When a surface N atom (bonded to 3 Si; 1.2 Å below the surface's top heavy atom; one of 3 alike) of β-Si3N4(0001) termination carrying 6.0 OH + 6.0 NH per nm² is calculated with r²SCAN ΔSCF on r²SCAN+rVV10 geometries (remark: its lab check passed, but had no case like this; the surface is metastable, as it has a lower form), the EB(N 1s) (E_vac = 0, calibrated to one experimental line) is 402.98 eV, the ΔBE(N 1s) vs. the substrate peak is 0.15 eV, the initial-state component of the N 1s binding energy shift with respect to the substrate line is -0.22 eV and the final-state relaxation term in BE(N 1s) − BE(substrate N 1s) is 0.37 eV.
We ran HSE06 ΔSCF on r²SCAN+rVV10 geometries on an N atom (in C6H6N; bonded to H and C, and to Si of the surface) of the adsorbed product of the step OH* + aniline → NHPh* + H2O on OH-terminated amorphous SiO2 (4.1 OH nm⁻²) (coverage 0.69 per nm²) (remark: its lab check passed, but had no case like this; one small patch, and a learned potential made the glass; the surface is metastable, as it has a lower form; the product may have lower forms) and found that its N 1s XPS binding energy referred to the vacuum level of the surface before adsorption and calibrated to a single measured peak is 404.61 eV.
We ran r²SCAN ΔSCF on r²SCAN+rVV10 geometries on an N atom (bonded to N and O, and to Ru of the surface) of intact adsorbed N2O on bare Ru(0001) slab (coverage 0.99 per nm²) (remark: at best metastable, as a reacted form is lower) and found that its binding energy Eb of the nitrogen 1s level with respect to the Fermi energy after calibration to one experimental line is 399.06 eV.
When a surface N atom (bonded to 4 Ga; 2.5 Å below the surface's top heavy atom; one of 12 alike) of GaN(0001) with 75% OH and 25% H2O on the top-layer Ga sites is calculated with r²SCAN ΔSCF on r²SCAN+rVV10 geometries (remark: its lab check passed, but had no case like this; the slab has an unscreened polarization field; the surface is metastable, as it has a lower form), the EB(N 1s) (E_vac = 0, calibrated to one experimental line) is 402.23 eV and the final-state relaxation term in BE(N 1s) − BE(substrate N 1s) is 0.19 eV.